| Formula | Symmetry | Case | Method | Remark | Work function [eV] |
|---|---|---|---|---|---|
| ordered W0.75Mo0.25C | Imm2 | (100)-oriented surface, film thickness 4.3 Å | hybrid DFT (HSE06) | - | 4.50 |
| Ni6SnTe2 | I4mm | (100) surface, 7.5 Å film | optB88-vdW | - | 4.71 |
| CoIr8 | I4/mmm | (100)-oriented surface, film thickness 4.0 Å | DFT (r2SCAN) | - | 4.95 |
| C3Hf2Ta2 | R3m | (11-20)-oriented surface, film thickness 8.0 Å | DFT (PBEsol) | - | 3.54 |
| MgNi5 | - | (010) thin film, ~11 Å thick, outermost Ni replaced by Au | mBEEF | doubtful | 5.32 |
| C6Hf5Ta | - | (010) thin film, ~15 Å slab cut parallel to {110} of the cubic parent structure, with Ge occupying the outermost C sites | DFT (r2SCAN) | - | 4.93 |
| AlNi2P | P21/c | (010)-oriented surface, film thickness 8.2 Å | HISS | - | 4.81 |
| Pd5Sn | C2/m | (100)-oriented surface, film thickness 12.4 Å | r²SCAN+SOC | - | 4.58 |